DFT results

PBEsol run on chromium cobalt germanide Cr2CoGe (F-43m, no. 216) (remark: doubtful) finished: density = 8.419 g/cm³, mean distance to the nearest neighbour = 2.471 Å, lattice constant a = 5.707 Å, mean distance from the Cr site to its 8 nearest neighbours = 2.471 Å
HSE06+D3 run on Ga2TeSe (P-3m1), P-3m1 order with 17% unlike pairs finished: density = 5.131 g/cm³, mean distance to the nearest neighbour = 2.506 Å, lattice constant a = 3.922 Å, lattice constant c = 33.62 Å
r2SCAN run on ordered Mg0.8Zn0.2S (R-3m, no. 166) finished: density = 3.108 g/cm³, mean distance to the nearest neighbour = 2.578 Å, lattice constant a = 3.656 Å, lattice constant c = 44.72 Å, mean distance from the S site to its 6 nearest neighbours = 2.584 Å
r2SCAN+D3(BJ) run on C16H28AgN2O2 (C2/c) finished: density = 1.517 g/cm³, mean distance to the nearest neighbour = 1.144 Å, lattice constant a = 11.01 Å, lattice constant b = 9.799 Å, lattice constant c = 15.81 Å, β of the conventional cell = 94.47 °
HSE06 run on Ag4CuCl5 (R3m) finished: density = 4.313 g/cm³, mean distance to the nearest neighbour = 2.518 Å, lattice constant a = 4.127 Å, lattice constant c = 52.63 Å, mean distance from the Ag site to its 4 nearest neighbours = 2.602 Å
PBEsol run on Pb3Zn3Se5Te (P3m1) finished: density = 6.165 g/cm³, mean distance to the nearest neighbour = 2.616 Å, lattice constant a = 4.151 Å, lattice constant c = 24.19 Å, mean distance from the Pb site to its 4 nearest neighbours = 2.934 Å
r2SCAN run on Ba3Co (Cmmm) finished: density = 4.128 g/cm³, mean distance to the nearest neighbour = 3.005 Å, lattice constant a = 6.202 Å, lattice constant b = 14.03 Å, lattice constant c = 4.353 Å, mean distance from the Co site to its 6 nearest neighbours = 3.016 Å
PBEsol run on Li2YbErF8 (I-4) finished: density = 6.092 g/cm³, mean distance to the nearest neighbour = 1.946 Å, lattice constant a = 5.121 Å, lattice constant c = 10.52 Å, mean distance from the Er site to its 8 nearest neighbours = 2.255 Å
r2SCAN+D3(BJ) run on C16 Cl8 N2 (P-1, no. 2) finished: density = 2.031 g/cm³, mean distance to the nearest neighbour = 1.455 Å, lattice constant a = 3.749 Å, lattice constant b = 10.03 Å, lattice constant c = 11.50 Å, mean distance from the Cl site to its first shell of neighbours = 1.705 Å
r2SCAN run on scandium disilicide (ScSi2) (Fm-3m, no. 225) finished: density = 2.785 g/cm³, mean distance to the nearest neighbour = 2.695 Å, lattice constant a = 6.225 Å, shortest distance from Sc to another atom = 2.695 Å
HSE06 run on As2 Ge1 Mg2 P2 Si1 (C2, no. 5), C2 chemical order, 50% hetero-pairs finished: density = 3.315 g/cm³, mean distance to the nearest neighbour = 2.364 Å, lattice constant a = 8.250 Å, lattice constant b = 10.63 Å, lattice constant c = 8.248 Å, β of the conventional cell = 90.01 °
rVV10 run on tantalum tin sulfide Ta2SnS6 (P1, no. 1), Cm site ordering finished: density = 5.212 g/cm³, mean distance to the nearest neighbour = 2.405 Å